r2SCAN molecular dynamics predicts that one impact of a neutral 15 eV Ar atom on restructured amorphous Si3N4 with fluorine and NH (incidence normal to the surface, impact site 0.1 Å from the uppermost Si atom, passing 0.69 Å from F sitting 0.6 Å above the top and 0.10 Å from Si sitting 0.8 Å below the top, target at 0 K) (remark: one trajectory, not a mean; a learned potential made the glass) has a greatest recoil energy of any of the slab's F atoms of 7.14 eV and a greatest recoil energy of any of the slab's H atoms of 0.15 eV.